Calculated properties

According to HSE06 hybrid DFT, AgIrTi$_2$ (P4/mmm) has a B$_0$ of 187 GPa.

According to DFT-LDA, Au$_2$CrO$_2$ (P$\bar{3}$m1) has an electron spin polarization in an energy window around E$_F$ of 86.94 % and a maximum local spin moment of 2.499 μ_B.

At the HSE06 hybrid DFT level, AsCd$_2$O$_6$Y (R3) (on the lattice of YCd2SbO6) shows a calculated energy band gap of 2.99 eV.

According to DFT (PBEsol), H$_5$Rb$_2$Y (I4mm) has a CBM effective mass of 1.67 m0.

At the DFT (PBEsol) level, ordered Al$_{0.75}$Ga$_{0.25}$P (Amm2) shows a Γ-point frequency of the computational cell's topmost phonon branch of 457.1 cm-1 and an AlP–GaP mixing energy (P42/mnm endmembers as reference) of 3.327 meV/atom.

According to HSE06 hybrid DFT, ordered AuAlSe$_{1.5}$S$_{0.5}$ (P1) has a calculated energy band gap of 1.49 eV.

At the r2SCAN meta-GGA level, AlBiLiO$_6$Sc (R3) (+3% uniaxial strain along [1-100]) shows a lowest zone-center optical phonon frequency (negative if imaginary) of 169.5 cm-1, a mean electronic dielectric constant ε$_∞$ of 4.634 and a n$_{avg}$ (long-wavelength limit, mean over directions) of 2.153.

According to TASK, AsBrZn$_2$ (I$\bar{4}$2d) has a CBM effective mass of 0.19 m0.

At the AM05 level, ordered Zn$_{0.5}$Cd$_{0.5}$S$_{0.25}$Te$_{0.75}$ (C2) shows a volume of 28.7 Å3/atom.

At the r2SCAN meta-GGA level, SrAl2TiO6 (R-3) (on the lattice of BaAl2TiO6) shows a calculated energy band gap of 3.70 eV.

At the SOGGA11 level, FePb (Cmmm) shows a volume of 20.5 Å3/atom.

At the DFT (PBEsol) level, CaGeIr$_2$Si (I4mm) shows a B$_0$ of 144 GPa.

According to r2SCAN meta-GGA, Ba2RuZnO6 (Fm-3m) (+2% uniaxial strain along [111]) (remark: not the ground state) has a volume of 13.3 Å3/atom.

At the HSE06 hybrid DFT level, CGe$_3$Pb$_4$ (P$\bar{4}$m2) (remark: doubtful: it includes the strain energy of another functional's geometry) shows a formation energy of 0.70 eV/atom.

At the rev-vdW-DF2 level, NiY$_2$Zn (Amm2) shows a volume of 21.3 Å3/atom.

At the HSE06 hybrid DFT level, F$_6$Li$_2$Sn (P$\bar{3}$1m) (remark: doubtful: it includes the strain energy of another functional's geometry) shows a formation energy of -2.86 eV/atom.